compound  system  functional  remark  core-level Ta 4f7/2 binding-energy shift (relative to the substrate's own line) [eV]
bare, distorted (100) surface of cubic TaN  surface Ta atom (bonded to 5 N, and to In of the adsorbate; 0.6 Å below the adsorbate-free surface's top heavy atom) beside reacted InMe3 (split into CH3In (on Ta) and 2 × CH3 (on Ta)), θ = 0.65 nm⁻²  PBEsol ΔSCF on r²SCAN+rVV10 geometries  its lab check passed, but had no case like this; the thin slab distorts; the surface is metastable, as it has a lower form; the slab is probably too thin, so it may be 0.4 eV off; other products may be lower  -0.28